- barium tantalum copper arsenide (Ba3TaCuAs4) [P2_1/m, No. 11]: HSE06 energy of formation -0.99 eV/atom
- Ti5ZnBi3 [P63/mcm]: r2SCAN+rVV10 calculated band gap 0.00 eV
- potassium tin oxide (K2Sn2O3) [Pmmn, No. 59]: r2SCAN hole mass in the heaviest direction 0.42 mₑ, holes' distance to the next band at their edge 1.12 eV, electrons' least distance to the next band, among the states near their edge 0.01 eV, holes' least distance to the next band, among the states near their edge 1.01 eV, mean mass of the heavier carrier 0.53 mₑ
- lithium hafnium phosphide (Li2HfP2) [P-3m1, No. 164]: r2SCAN energy of formation -1.07 eV/atom